Computed values

## amorphous Ga-Zn-O with Ga:Zn = 1:2, Zn atom (neighbours O at 1.99, 2.00 and 2.02 Å; H at 1.61 Å; nearest metal Zn at 2.70 Å; 1.61 Å from the defect) at interstitial H (charge -1; as H on metal; nearest metals Zn at 1.6 Å, Zn at 1.7 Å, Zn at 2.9 Å, Zn at 3.1 Å and Ga at 3.2 Å)
LAK on r2SCAN geometries results
remark: such values missed their lab check; a learned potential made the glass; usually not the lowest form at this charge
nuclear quadrupole coupling constant C_Q of ⁶⁷Zn: 16.4 MHz
quadrupolar asymmetry parameter η_Q: 0.72

## amorphous InGaZnO4 of low density (5.53 g/cm³), Zn atom (bonded to 4 O; 3.42 Å from the defect) at an O vacancy with one H 2.6 Å away (charge -1; as H on metal; the missing O was bonded to 2 In and 1 Zn; the metals nearest to the vacant site are In at 1.5 Å, In at 1.9 Å, Zn at 3.3 Å, Zn at 3.4 Å and Zn at 3.5 Å)
DFT (r2SCAN) results
remark: such values missed their lab check; a learned potential made the glass; the structure isn't a minimum in HSE06; metals trap two of the electrons, and in HSE06 such forms are almost never as stable as charge +1
nuclear quadrupole coupling constant C_Q of ⁶⁷Zn: -14.1 MHz
quadrupolar asymmetry parameter η_Q: 0.16

## amorphous In-Zn-O with In:Zn = 1:1, Zn atom (bonded to 3 O; to 4 O without the defect; 1.97 Å from the defect) at an O vacancy with one H 2.3 Å away (charge -1; as H on metal; the missing O was bonded to 1 In and 3 Zn; the metals nearest to the vacant site are In at 1.9 Å, Zn at 2.0 Å, Zn at 2.2 Å, Zn at 2.2 Å and In at 3.0 Å)
LAK on r2SCAN geometries results
remark: such values missed their lab check; a learned potential made the glass; it may ionize in a larger cell; metals trap two of the electrons, and in HSE06 such forms are almost never as stable as charge +1
nuclear quadrupole coupling constant C_Q of ⁶⁷Zn: -13.1 MHz

## amorphous Ga-Zn-O with Ga:Zn = 1:5, Zn atom (bonded to 4 O at 1.96 to 2.01 Å) (the lower in coupling of 2 such), pristine, quenched model 7
r2SCAN with semicore states results
remark: such values missed their lab check; a learned potential made the glass
nuclear quadrupole coupling constant C_Q of ⁶⁷Zn: -11.6 MHz

## amorphous Ga-Zn-O with Ga:Zn = 2:1, Zn atom (bonded to 4 O; 3.13 Å from the defect) at interstitial H (charge +1; as a hydroxyl; nearest metals Ga at 2.4 Å, Ga at 2.4 Å, Ga at 2.6 Å, Ga at 2.9 Å and Ga at 2.9 Å)
LAK on r2SCAN geometries results
remark: such values missed their lab check; a learned potential made the glass; includes a lasting rearrangement of the glass
nuclear quadrupole coupling constant C_Q of ⁶⁷Zn: -36.0 MHz

## a-In–Ga–Zn–O with cation ratio In:Ga:Zn = 1:1:2, Zn atom (bonded to 4 O; 2.48 Å from the defect) at interstitial H (charge -1; as H on metal; nearest metals Zn at 1.8 Å, Zn at 1.8 Å, Zn at 2.5 Å, Zn at 2.7 Å and In at 3.0 Å)
LAK on r2SCAN geometries results
remark: such values missed their lab check; a learned potential made the glass; usually not the lowest form at this charge
nuclear quadrupole coupling constant C_Q of ⁶⁷Zn: -22.1 MHz

## amorphous In-Zn-O with In:Zn = 1:2, Zn atom (bonded to 4 O; 1.94 Å from the defect) at an O vacancy holding one H (charge +1; as H on metal; the missing O was bonded to 2 In and 2 Zn; nearest metals Zn at 1.9 Å, In at 2.0 Å, Zn at 2.3 Å, In at 2.4 Å and Zn at 3.3 Å)
HSE06 on r2SCAN geometries results
remark: such values missed their lab check; a learned potential made the glass
nuclear quadrupole coupling constant C_Q of ⁶⁷Zn: 31.4 MHz

## a-In–Ga–Zn–O with cation ratio In:Ga:Zn = 1:3:6, Zn atom (bonded to 4 O; 3.67 Å from the defect) (the lower in coupling of 2 such) at interstitial H (charge -1; as H on metal; nearest metals Zn at 1.7 Å, Zn at 1.9 Å, Zn at 2.0 Å, Zn at 3.1 Å and Zn at 3.4 Å)
DFT (r2SCAN) results
remark: such values missed their lab check; a learned potential made the glass; usually not the lowest form at this charge; includes a lasting rearrangement of the glass
nuclear quadrupole coupling constant C_Q of ⁶⁷Zn: 13.8 MHz
quadrupolar asymmetry parameter η_Q: 0.71

## amorphous In-Zn oxide (In:Zn = 1:3), Zn atom (bonded to 4 O; 2.87 Å from the defect) at an O vacancy with one H 3.9 Å away (charge -1; as H on metal; the missing O was bonded to 1 In and 3 Zn; the metals nearest to the vacant site are Zn at 1.5 Å, Zn at 1.7 Å, Zn at 1.8 Å, Zn at 2.6 Å and Zn at 2.9 Å)
DFT (r2SCAN) results
remark: such values missed their lab check; a learned potential made the glass; metals trap two of the electrons, and in HSE06 such forms are almost never as stable as charge +1
nuclear quadrupole coupling constant C_Q of ⁶⁷Zn: -20.7 MHz
quadrupolar asymmetry parameter η_Q: 0.88

## a-In–Ga–Zn–O with cation ratio In:Ga:Zn = 2:1:3, Zn atom (bonded to 4 O; to 5 O without the defect; 2.99 Å from the defect) at an O vacancy holding one H (charge +1; as H on metal; the missing O was bonded to 2 In and 2 Zn; nearest metals Zn at 2.0 Å, In at 2.3 Å, In at 2.3 Å, Zn at 3.0 Å and Zn at 3.1 Å)
LAK on r2SCAN geometries results
remark: such values missed their lab check; a learned potential made the glass
nuclear quadrupole coupling constant C_Q of ⁶⁷Zn: -16.8 MHz

## amorphous In-Zn oxide (In:Zn = 1:5), Zn atom (bonded to 4 O; 3.92 Å from the defect) at interstitial H (charge -1; as H on metal; nearest metals In at 1.8 Å, Zn at 2.7 Å, In at 2.8 Å, Zn at 2.9 Å and Zn at 2.9 Å)
LAK on r2SCAN geometries results
remark: such values missed their lab check; a learned potential made the glass; usually not the lowest form at this charge; includes a lasting rearrangement of the glass
nuclear quadrupole coupling constant C_Q of ⁶⁷Zn: -20.4 MHz

## amorphous Ga-Zn-O with Ga:Zn = 1:1, Zn atom (bonded to 4 O; 3.74 Å from the defect) at an O vacancy (charge +2; the missing O was bonded to 2 Ga and 1 Zn; nearest metals Ga at 2.7 Å, Ga at 3.2 Å, Ga at 3.3 Å, Zn at 3.4 Å and Ga at 3.5 Å)
LAK on r2SCAN geometries results
remark: such values missed their lab check; a learned potential made the glass; includes a lasting rearrangement of the glass
nuclear quadrupole coupling constant C_Q of ⁶⁷Zn: 26.9 MHz

## amorphous In-Ga-Zn oxide (In:Ga:Zn = 5:1:6), Zn atom (bonded to 4 O; to 5 O without the defect; 2.35 Å from the defect) at an O vacancy (charge 0; the missing O was bonded to 2 In and 2 Zn; nearest metals In at 1.6 Å, In at 1.9 Å, Zn at 2.3 Å, Zn at 2.7 Å and Zn at 2.9 Å)
HSE06 on r2SCAN geometries results
remark: such values missed their lab check; a learned potential made the glass
nuclear quadrupole coupling constant C_Q of ⁶⁷Zn: 21.7 MHz

## a-In–Ga–Zn–O with cation ratio In:Ga:Zn = 1:1:4, Zn atom (bonded to 4 O; 3.93 Å from the defect) at an O vacancy with one H 4.2 Å away (charge -1; as H on metal; the missing O was bonded to 4 Zn; the metals nearest to the vacant site are Zn at 1.5 Å, Zn at 1.7 Å, In at 2.1 Å, Zn at 2.7 Å and Zn at 3.3 Å)
DFT (r2SCAN) results
remark: such values missed their lab check; a learned potential made the glass; it may ionize in a larger cell; metals trap two of the electrons, and in HSE06 such forms are almost never as stable as charge +1
nuclear quadrupole coupling constant C_Q of ⁶⁷Zn: 16.7 MHz
quadrupolar asymmetry parameter η_Q: 0.48

## amorphous In-Zn-O with In:Zn = 5:1, Zn atom (bonded to 4 O at 1.97 to 2.11 Å), pristine, quenched model 5
r2SCAN with semicore states results
remark: such values missed their lab check; a learned potential made the glass
nuclear quadrupole coupling constant C_Q of ⁶⁷Zn: 24.7 MHz